DFT results

Compound, Space group, System, Functional, Remark, Result
monoclinic Ge2PtS2Te2, C2/m, "nanosheet, 2 ML", HSE06+D3, -, cleavage energy 0.28 J/m^2
Zn3SSeTe, Imm2, "(100) surface, 4.0 Å film", HSE, -, calculated band-gap energy 2.82 eV
tetragonal HoAu2(100) surface, I4/mmm, 3.7 Å thick layer, PBEsol+SOC, doubtful, density of states N(E) averaged over approximately EF ± 0.2 eV 1.398 states/eV per atom
Rh2Au3Zn4, P-3m1, "(10-10) surface, 14.8 Å film", HSE, -, density of states N(E) averaged over approximately EF ± 0.2 eV 0.255 states/eV per atom
tetragonal SrMg2PtGe, I4mm, -, PET-MAD-S 1.6 (machine-learned potential), -, bulk modulus 60 GPa
tetragonal Sr2Pt3ZnGe4, P-4m2, -, optB88-vdW, doubtful: it includes the strain energy of another functional's geometry, enthalpy of formation -0.72 eV/atom
triclinic CsRbCd2SbAs, P1, -, HSE, -, enthalpy of formation -0.47 eV/atom
orthorhombic MgCu2SiS2Te2, Fmm2, -, HSE, -, V/N 23.0 Å^3/atom